Computed values

L10 PdMn in P4/mmm
functional: PBEsol
remark: not the ground state
density of states within about 0.2 eV of the Fermi level: 0.460 states/eV per atom
mean Fermi velocity: 6.068 10⁵ m/s
spin polarisation near the Fermi level: -37.42 %
largest spin moment on one atom: 3.862 μB
experimental value: PdMn (CuAuI type, P4/mmm): ordered moment = 4.4 μB (for Mn, 298 K, neutron diffraction)

L12 Fe3Pt
functional: PBE
density of states within about 0.2 eV of the Fermi level: 1.145 states/eV per atom
mean Fermi velocity: 3.176 10⁵ m/s
spin polarisation near the Fermi level: -37.08 %
largest spin moment on one atom: 2.582 μB
experimental value: ordered moment = 2.7 μB (Cu3Au type, for Fe, 4.2 K, atomically ordered)

HfTa2NbSi4 in Pmm2
functional: PBEsol
density of states within about 0.2 eV of the Fermi level: 0.466 states/eV per atom

SrGa2 in P6/mmm
functional: PBEsol
density of states within about 0.2 eV of the Fermi level: 0.441 states/eV per atom
mean Fermi velocity: 5.602 10⁵ m/s
shear modulus (Hill average): 34.27 GPa
Young's modulus (Hill average): 82.76 GPa
elastic constant C11: 114.5 GPa
elastic constant C12: 29.71 GPa